PBEsol predicts that the band of the O-H stretch of OH bonded to Si (one mode per cell) at the reacting site after the step O-H* + HfCl4 → O-HfCl3* + HCl on fully passivated Si(100)-2×1 with one OH on each dimer atom along one side of the row and one H on each along the other (simulation cell of 1.2 nm²) (remark: not checked against measurements; the product may have lower forms; rough, from few k-points) has a per-cell infrared absorption intensity summed over x and y in the surface plane of 28 km/mol.
rev-vdW-DF2 predicts that the band of the bend of OH bonded to Si (mixed with the rock of CH2 bonded to C and N; rock of CH3 bonded to C; the 2nd highest in wavenumber of 3 such; 2 modes per cell) at the reacting site after the step O-H* + Hf(NEtMe)4 → O-Hf(NEtMe)3* + HNEtMe on amorphous SiO2 with 4.1 OH per nm² (1.5 nm² cell) (remark: not checked against measurements; one small patch, and a learned potential made the glass; the product may have lower forms) has an absolute IR intensity A per cell (E-field perpendicular to the surface) of 7.8 km/mol.
PBEsol gives the band of the bend of OH bonded to Si (3 modes per cell) at the reacting site before the step O-H* + SiMe3(NMe2) → O-SiMe3* + HNMe2 on OH-terminated 4H-SiC(0001) (one OH per surface Si atom) (simulation cell of 1.0 nm²) (remark: not checked against measurements; an idealized termination; rough, from few k-points) a per-cell infrared absorption intensity summed over x and y in the surface plane of 480 km/mol.
rev-vdW-DF2 gives the band of the Si-H stretch of SiH2 bonded to two Ge (4 modes per cell) at the reacting site before the step H* + H* → H2(g) (with both atoms from the first of two neighbouring top atoms that aren't dimerised (SiH-H and SiH-H); each site atom also has an outer H) on H-covered Ge(001)-2×1, with its top layer of Si (2.6 nm² cell) (remark: not checked against measurements) an absolute IR intensity A per cell (E-field perpendicular to the surface) of 31 km/mol.